First-principles data

r2SCAN with HSE06 band edges + a polaron self-interaction correction predicts that Zr at the Si position in alpha-quartz SiO<sub>2</sub> (P3<sub>2</sub>21, trigonal) has a zero-phonon line energy E<sub>ZPL</sub> for capture of an electron by the defect with charge +1 of 6.80 eV, a relaxation energy for electron capture in charge state +1 of 3.24 eV, an average phonon energy for electron capture in charge state +1 of 49 meV, a classical barrier height E<sub>b</sub> for radiationless electron capture at defect charge +1 of 0.98 eV and an emission linewidth at 300 K for electron capture by the +1 charge state of 1.09 eV.
hybrid DFT (HSE06) gives Pt at the Zn position in wurtzite ZnO a zero-phonon line energy E<sub>ZPL</sub> for capture of an electron by the defect with charge +2 of 1.81 eV, a relaxation energy for electron capture in charge state +2 of 0.99 eV, an average phonon energy for electron capture in charge state +2 of 60 meV, a classical barrier height E<sub>b</sub> for radiationless electron capture at defect charge +2 of 0.17 eV, an emission maximum assuming radiative electron capture by a center of charge +2 of 0.82 eV and an emission linewidth at 300 K for electron capture by the +2 charge state of 0.63 eV.
r2SCAN with HSE06 band edges gives As at the Sc position in monoclinic ordered Sc<sub>0.125</sub>Al<sub>0.875</sub>N (Cm, monoclinic) (an ordered alloy) a zero-phonon line for hole capture in charge state 0 of 3.24 eV, a relaxation energy for hole capture in charge state 0 of 1.22 eV, a mean phonon energy of the q → q + 1 hole-capture transition with q = 0 of 57 meV, a lower-bound Huang-Rhys factor for capture of a hole by the defect with charge 0 of 21.4, a classical barrier for nonradiative hole capture in charge state 0 of 0.84 eV and an emission bandwidth at 300 K for hole capture by a center of charge 0 of 0.69 eV.
hybrid DFT (HSE06) gives F at the Ge position in tetragonal ordered Ge<sub>0.25</sub>Si<sub>0.75</sub> (P-4m2, tetragonal) (an ordered alloy) (remark: this method missed its lab check on levels) a zero-phonon line energy E<sub>ZPL</sub> for capture of an electron by the defect with charge +1 of 0.63 eV.
r2SCAN with HSE06 band edges + a polaron self-interaction correction gives C on Zr's site in ZrO2 (Pca21) a zero-phonon line energy E<sub>ZPL</sub> for capture of an electron by the defect with charge +1 of 4.56 eV, a relaxation energy for electron capture in charge state +1 of 1.14 eV, an average phonon energy for electron capture in charge state +1 of 60 meV, a lower bound on the HR factor for electron capture at charge +1 of 19.1, a classical barrier height E<sub>b</sub> for radiationless electron capture at defect charge +1 of 2.56 eV and an emission linewidth at 300 K for electron capture by the +1 charge state of 0.68 eV.
r2SCAN+rVV10 with HSE06 band edges predicts that the Al interstitial in α-GeSe (remark: a lower state may be missing) has a zero-phonon line for hole capture in charge state +2 of 0.84 eV and a relaxation energy for hole capture in charge state +2 of 0.86 eV.
DD-RSH-CAM gives P at the O position in tetragonal HfSiO<sub>4</sub> (I4<sub>1</sub>/amd, tetragonal) (remark: this method missed its lab check on levels) a zero-phonon line for hole capture in charge state -1 of 5.16 eV, a relaxation energy for hole capture in charge state -1 of 0.99 eV, a mean phonon energy of the q → q + 1 hole-capture transition with q = -1 of 73 meV, a lower-bound Huang-Rhys factor for capture of a hole by the defect with charge -1 of 13.6, a classical barrier for nonradiative hole capture in charge state -1 of 4.39 eV and a PL peak position for radiative hole capture by the -1 charge state of 4.17 eV.
hybrid DFT (HSE06) predicts that Ta at the Si position in beta-Si<sub>3</sub>N<sub>4</sub> (P6<sub>3</sub>/m, hexagonal) (remark: this method missed its lab check on levels) has a zero-phonon line for hole capture in charge state 0 of 3.08 eV, a relaxation energy for hole capture in charge state 0 of 0.74 eV, a mean phonon energy of the q → q + 1 hole-capture transition with q = 0 of 103 meV, a lower-bound Huang-Rhys factor for capture of a hole by the defect with charge 0 of 7.2, a classical barrier for nonradiative hole capture in charge state 0 of 1.84 eV and a PL peak position for radiative hole capture by the 0 charge state of 2.33 eV.
r2SCAN with HSE06 band edges + a polaron self-interaction correction gives the Si interstitial in rutile TiO<sub>2</sub> (remark: a lower state may be missing) a zero-phonon line for hole capture in charge state +3 of 3.19 eV, a relaxation energy for hole capture in charge state +3 of 0.63 eV, a mean phonon energy of the q → q + 1 hole-capture transition with q = +3 of 84 meV, a lower-bound Huang-Rhys factor for capture of a hole by the defect with charge +3 of 7.5, a classical barrier for nonradiative hole capture in charge state +3 of 2.62 eV and an emission bandwidth at 300 K for hole capture by a center of charge +3 of 0.56 eV.
r2SCAN with HSE06 band edges gives In at the Sc position in cubic Sc<sub>2</sub>O<sub>3</sub> (on the 8a site with 6 O neighbours at a mean 2.12 Å) a zero-phonon line for hole capture in charge state -2 of 4.79 eV, a relaxation energy for hole capture in charge state -2 of 1.33 eV, a mean phonon energy of the q → q + 1 hole-capture transition with q = -2 of 50 meV, a lower-bound Huang-Rhys factor for capture of a hole by the defect with charge -2 of 26.6, a classical barrier for nonradiative hole capture in charge state -2 of 2.23 eV and an emission bandwidth at 300 K for hole capture by a center of charge -2 of 0.70 eV.
hybrid DFT (HSE06) gives the Fe interstitial in B20 RuSi (remark: an unsure finite-size correction; a lower state may be missing; this method missed its lab check on levels) a zero-phonon line energy E<sub>ZPL</sub> for capture of an electron by the defect with charge +1 of 0.43 eV, a relaxation energy for electron capture in charge state +1 of 0.09 eV, an emission maximum assuming radiative electron capture by a center of charge +1 of 0.34 eV and an emission linewidth at 300 K for electron capture by the +1 charge state of 0.16 eV.
hybrid DFT (HSE06) predicts that Sb at the S position in zinc-blende ZnS (F-43m, cubic) (remark: not checked against measurements) has a zero-phonon line energy E<sub>ZPL</sub> for capture of an electron by the defect with charge 0 of 1.85 eV, a relaxation energy for electron capture in charge state 0 of 0.48 eV, an average phonon energy for electron capture in charge state 0 of 29 meV, a lower bound on the HR factor for electron capture at charge 0 of 16.7, a classical barrier height E<sub>b</sub> for radiationless electron capture at defect charge 0 of 0.97 eV and an emission maximum assuming radiative electron capture by a center of charge 0 of 1.37 eV.
DD-RSH-CAM predicts that La on Al's site in wurtzite AlN (P63mc) has a zero-phonon line energy E<sub>ZPL</sub> for capture of an electron by the defect with charge +1 of 5.19 eV, a relaxation energy for electron capture in charge state +1 of 0.83 eV, an average phonon energy for electron capture in charge state +1 of 73 meV, a lower bound on the HR factor for electron capture at charge +1 of 11.4, a classical barrier height E<sub>b</sub> for radiationless electron capture at defect charge +1 of 5.68 eV and an emission maximum assuming radiative electron capture by a center of charge +1 of 4.35 eV.
DD-RSH-CAM predicts that Rh at the Ga position in zinc-blende GaAs has a zero-phonon line energy E<sub>ZPL</sub> for capture of an electron by the defect with charge +1 of 1.18 eV.
hybrid DFT (HSE06) predicts that La at the Hf position in o-HfO<sub>2</sub> (Pca2<sub>1</sub>, orthorhombic) (remark: not checked against measurements) has a zero-phonon line energy E<sub>ZPL</sub> for capture of an electron by the defect with charge 0 of 5.33 eV, a relaxation energy for electron capture in charge state 0 of 1.47 eV, an average phonon energy for electron capture in charge state 0 of 71 meV, a lower bound on the HR factor for electron capture at charge 0 of 20.6, a classical barrier height E<sub>b</sub> for radiationless electron capture at defect charge 0 of 2.52 eV and an emission maximum assuming radiative electron capture by a center of charge 0 of 3.85 eV.
DD-RSH-CAM gives Br at the Se position in 2H-MoSe<sub>2</sub> (remark: this method missed its lab check on levels) a zero-phonon line for hole capture in charge state 0 of 0.89 eV, a relaxation energy for hole capture in charge state 0 of 0.17 eV, a mean phonon energy of the q → q + 1 hole-capture transition with q = 0 of 26 meV, a lower-bound Huang-Rhys factor for capture of a hole by the defect with charge 0 of 6.5, a classical barrier for nonradiative hole capture in charge state 0 of 0.77 eV and a PL peak position for radiative hole capture by the 0 charge state of 0.72 eV.